First-principles data

r2SCAN ΔSCF on r2SCAN+rVV10 geometries run on bare (0001)-oriented ruthenium surface, surface Ru atom (bonded to 9 Ru, and to C and Ga of the adsorbate; 0.1 Å above the adsorbate-free surface's top heavy atom; one of 3 alike) beside intact adsorbed GaEt3, coverage 0.99 per nm² (remark: its lab check passed, but had no case like this; at best metastable, as a reacted form is lower) finished: Ru 3d5/2 XPS peak position on a Fermi-referenced binding-energy scale calibrated with one measured line = 279.72 eV, XPS chemical shift of Ru 3d5/2 from the substrate component = -0.28 eV, Ru 3d5/2 core-level shift excluding final-state screening, relative to the same line of the substrate = -0.23 eV, final-state contribution to the Ru 3d5/2 core-level shift relative to the substrate peak = -0.05 eV
r2SCAN ΔSCF on r2SCAN+rVV10 geometries run on bare, unpassivated (110) RuAl, surface Ru atom (bonded to 6 Al and 4 Ru, and to W and Cl of the adsorbate; 0.2 Å above the adsorbate-free surface's top heavy atom; one of 2 alike) beside reacted WCl6 (split into Cl4W (on Al and Ru) and 2 × Cl (on Al and Ru)), coverage 1.00 per nm² (remark: its lab check passed, but had no case like this; its calibration, in a metal, may not carry over; other products may be lower) finished: Ru 3d5/2 XPS peak position on a Fermi-referenced binding-energy scale calibrated with one measured line = 279.50 eV